Computed values

Task: estimate the r²SCAN result for the 197Au Mössbauer spectrum of SrLaAu2Ge2 in Imm2.
Answer: gold quadrupole splitting Δ 4.44 mm/s, Vzz(Au) 41.9 ×10²¹ V/m² and η of the EFG at Au 0.02

Task: estimate the r²SCAN result for iridium-193 Mössbauer spectra of Zr4IrPd3 in Pm.
Answer: iridium quadrupole splitting Δ 3.36 mm/s, Vzz(Ir) 21.7 ×10²¹ V/m² and η of the EFG at Ir 0.07

Task: estimate the r²SCAN result for gold-197 Mössbauer spectra of Hf2RhAu in P4/mmm.
Answer: gold quadrupole splitting Δ -0.28 mm/s, Vzz(Au) -2.60 ×10²¹ V/m² and η of the EFG at Au 0.00

Q: What does r²SCAN give for gold-197 Mössbauer spectra of La2Y3Au2 in C2/m?
A: The gold quadrupole splitting Δ is 2.71 mm/s, the Vzz(Au) is 24.4 ×10²¹ V/m² and the η of the EFG at Au is 0.53.

Task: estimate the r²SCAN result for the 197Au Mössbauer spectrum of Hf3AuC2 in P63/mmc.
Answer: gold quadrupole splitting Δ -4.73 mm/s, Vzz(Au) -44.6 ×10²¹ V/m² and η of the EFG at Au 0.00

Task: estimate the r²SCAN result for the 197Au Mössbauer spectrum of Ba2AuGeSi2 in Fmmm.
Answer: gold quadrupole splitting Δ 4.56 mm/s, Vzz(Au) 41.9 ×10²¹ V/m² and η of the EFG at Au 0.40

Task: estimate the r²SCAN result for gold-197 Mössbauer spectra of Ba8PtAu2In in P2/m.
Answer: gold quadrupole splitting Δ 0.35 mm/s, Vzz(Au) 3.15 ×10²¹ V/m² and η of the EFG at Au 0.53

Q: What does r²SCAN give for gold-197 Mössbauer spectra of Sc5Ru4Au in P4/mmm?
A: The gold quadrupole splitting Δ is -2.23 mm/s, the Vzz(Au) is -21.0 ×10²¹ V/m² and the η of the EFG at Au is 0.00.

Q: What does r²SCAN give for the 197Au Mössbauer spectrum of NaAu2F7 in C2/c?
A: The gold quadrupole splitting Δ is -2.52 mm/s, the Vzz(Au) is -22.3 ×10²¹ V/m² and the η of the EFG at Au is 0.64.

Task: estimate the r²SCAN result for gold-197 Mössbauer spectra of Sr2PdAu in P21/m.
Answer: gold quadrupole splitting Δ 2.00 mm/s, Vzz(Au) 18.3 ×10²¹ V/m² and η of the EFG at Au 0.44

Q: What does r²SCAN give for gold-197 Mössbauer spectra of Pt3AuB in C2/m?
A: The gold quadrupole splitting Δ is 1.24 mm/s, the Vzz(Au) is 11.7 ×10²¹ V/m² and the η of the EFG at Au is 0.00.

Q: What does r²SCAN give for gold-197 Mössbauer spectra of Sc2NiAuC in P4/mmm?
A: The gold quadrupole splitting Δ is -0.80 mm/s, the Vzz(Au) is -7.54 ×10²¹ V/m² and the η of the EFG at Au is 0.00.

Q: What does r²SCAN give for gold-197 Mössbauer spectra of AuZn6Ga in P-1?
A: The gold quadrupole splitting Δ is 2.77 mm/s, the Vzz(Au) is 26.1 ×10²¹ V/m² and the η of the EFG at Au is 0.09.

Task: estimate the r²SCAN result for gold-197 Mössbauer spectra of AuAs3 in Pmm2.
Answer: gold quadrupole splitting Δ 0.75 mm/s, Vzz(Au) 7.10 ×10²¹ V/m² and η of the EFG at Au 0.04

Q: What does r²SCAN give for gold-197 Mössbauer spectra of Sr2Ag4AuGa3 in P-4m2?
A: The gold quadrupole splitting Δ is 0.71 mm/s, the Vzz(Au) is 6.68 ×10²¹ V/m² and the η of the EFG at Au is 0.00.

Task: estimate the r²SCAN result for gold-197 Mössbauer spectra of NiAu2 in I4/mmm.
Answer: gold quadrupole splitting Δ 0.28 mm/s, Vzz(Au) 2.66 ×10²¹ V/m² and η of the EFG at Au 0.16